{"compound": "RuAl (ruthenium monoaluminide)", "space_group": "Pm-3m, #221", "system": "W_Ru center", "method": "LAK + defect scattering theory", "remark": "not checked against measurements", "residual resistivity increase per at.% of defects, dilute limit [μΩ cm per at.%]": 6.18}